Calculated properties

We ran PW6B95-D3(BJ)//ωB97X-D3(BJ) on the gas-phase reaction WBr4Cl + HCl → WBr3Cl2 + HBr (remark: the same calculation in ωB97M-V missed its lab check on transition metals' reaction enthalpies; strong spin-orbit coupling is left out) and found that its enthalpy of reaction at 298 K is 4.4 kJ/mol.